DFT results

Na₂InAlTe₄ in #82 was studied in hybrid DFT (HSE06), where its atomic volume equals 36.2 Å^3/atom.
ZnHF in #31 was studied in DFT-PBEsol, where its strong optical absorption onset E_onset at 10 μm⁻¹ equals 3.016 eV, its reflectance (589 nm) equals 16.58 %, its index of refraction at 589 nm equals 2.373, its k at 589 nm equals 0.000, its index of refraction at 193 nm equals 1.758 and its k at 193 nm equals 0.869.